DFT results

Task: estimate the WC result for the (010) surface of TiNiGe (Pnma) (7.4 Å film) (remark: doubtful: it includes the strain energy of another functional's geometry).
Answer: specific surface energy 2.43 J m-2

Task: estimate the LDA result for RuMo (11-20) (P-6m2) (6.9 Å film) (remark: doubtful: it includes the strain energy of another functional's geometry).
Answer: specific surface energy 3.20 J m-2

Task: estimate the PBEsol result for gallium(III) antimonide (1 1 0) (P4/mmm) (11.6 Å film) (remark: doubtful: it includes the strain energy of another functional's geometry).
Answer: specific surface energy 0.46 J m-2

Q: What does LDA give for ordered KCl0.5I0.5 (11-20) (R-3m) (11.4 Å film)?
A: The specific surface energy is 0.28 J m-2.

Q: What does PET-OMat-S (machine-learned potential) give for orthorhombic CoMnSi (0 1 0) (Pnma) (7.2 Å film)?
A: The specific surface energy is 2.44 J m-2.

Task: estimate the PET-OMAD-S (machine-learned potential) result for the (110) surface of ZrSi2 (Fddd) (4.4 Å film).
Answer: specific surface energy 1.91 J m-2

Task: estimate the r²SCAN result for the (010) surface of Lu2Se3 (Immm) (11.0 Å film).
Answer: specific surface energy 0.44 J m-2

Q: What does MACE-MPA-0 (machine-learned potential) give for CoFe2V (1 1 0) (P4/mmm) (4.0 Å film)?
A: The specific surface energy is 2.32 J m-2.

Q: What does PBEsol give for the (001) surface of MnP-type NiSi (Pnma) (13.8 Å film)?
A: The specific surface energy is 2.12 J m-2.

Task: estimate the PBE result for NiPdGe2 (1 0 0) (Pmn2_1) (5.3 Å film) (remark: doubtful: it includes the strain energy of another functional's geometry).
Answer: specific surface energy 1.16 J m-2

Task: estimate the PBEsol result for LaGdO3 (11-20) (P3m1) (7.6 Å film).
Answer: specific surface energy 1.15 J m-2

Q: What does SevenNet-0 (machine-learned potential) give for the (11-20) surface of Y2OTe2 (P-6m2) (8.0 Å film)?
A: The specific surface energy is 0.24 J m-2.

Q: What does PBE+D3(BJ) give for wurtzite gallium monophosphide (11-20) (3.8 Å film) (remark: doubtful: it includes the strain energy of another functional's geometry)?
A: The specific surface energy is 0.80 J m-2.
Measurements on GaP (zinc-blende, F-43m) find a surface energy of 1.9 J/m² ((110) face).

Task: estimate the vdW-DF-cx result for C14 CrBe2 (10-10) (3.6 Å film) (remark: doubtful: it includes the strain energy of another functional's geometry).
Answer: specific surface energy 3.93 J m-2

Q: What does PET-OMat-S (machine-learned potential) give for ordered GeS0.2Te0.8 (0 1 0) (Cm) (4.2 Å film)?
A: The specific surface energy is 0.18 J m-2.

Q: What does PBE give for bcc elemental iron (1 1 0) (5.9 Å film) (remark: doubtful: it includes the strain energy of another functional's geometry)?
A: The specific surface energy is 2.46 J m-2.
As measured, Fe (Im-3m) has a mean surface energy of 2.1 J/m² (generally measured just below the melting point).

Q: What does LDA give for the (110) surface of LaAlGe (I41md) (4.6 Å film) (remark: doubtful: it includes the strain energy of another functional's geometry)?
A: The specific surface energy is 1.16 J m-2.

Task: estimate the PBE result for bismuth antimonide (0 1 0) (P2_1/m) (6.7 Å film).
Answer: specific surface energy 0.39 J m-2

Q: What does RPBE give for NbZrBSi (11-20) (R3m) (3.4 Å film) (remark: doubtful: it includes the strain energy of another functional's geometry)?
A: The specific surface energy is 1.90 J m-2.

Task: estimate the PBEsol result for rutile nickelous fluoride (0 0 1) (4.6 Å film) (remark: doubtful).
Answer: specific surface energy 0.82 J m-2

Q: What does LDA give for δ′-niobium(III) nitride (10-10) (7.7 Å film) (remark: doubtful: it includes the strain energy of another functional's geometry)?
A: The specific surface energy is 2.85 J m-2.

Q: What does PBEsol give for ordered Hg0.5Cd0.5S (10-10) (P6_3mc) (3.6 Å film)?
A: The specific surface energy is 0.25 J m-2.

Task: estimate the PBEsol result for Ga3NPAs (0 1 0) (Cm) (7.3 Å film).
Answer: specific surface energy 0.71 J m-2

Task: estimate the PET-MAD-S 1.6 (machine-learned potential) result for the (100) surface of Ti2CN (Pmmn) (6.0 Å film).
Answer: specific surface energy 3.44 J m-2

Task: estimate the PET-MAD-S 1.6 (machine-learned potential) result for ordered WGe0.5Si1.5 (0 1 0) (Amm2) (9.1 Å film).
Answer: specific surface energy 2.00 J m-2

Task: estimate the PBEsol result for the (110) surface of Al2Cu (Pmmm) (6.5 Å film).
Answer: specific surface energy 1.04 J m-2

Q: What does r²SCAN give for NiCoFe (1 0 0) (C2/m) (17.8 Å film) (remark: doubtful: it includes the strain energy of another functional's geometry)?
A: The specific surface energy is 2.03 J m-2.

Q: What does PET-MAD-S 1.6 (machine-learned potential) give for RuMo2TiN2 (1 0 0) (Imm2) (6.3 Å film)?
A: The specific surface energy is 1.98 J m-2.

Q: What does PBEsol give for the (010) surface of InGa2PSb2 (Imm2) (4.3 Å film)?
A: The specific surface energy is 0.49 J m-2.

Task: estimate the PW91 result for L1₀-ordered AgAu (1 0 1) (9.6 Å film) (remark: doubtful: it includes the strain energy of another functional's geometry).
Answer: specific surface energy 0.74 J m-2

Task: estimate the PBE result for MoTiC (11-20) (P3m1) (4.5 Å film).
Answer: specific surface energy 2.91 J m-2

Q: What does PET-OMAD-S (machine-learned potential) give for Al4MoTi (0 0 1) (C2/m) (6.0 Å film)?
A: The specific surface energy is 1.80 J m-2.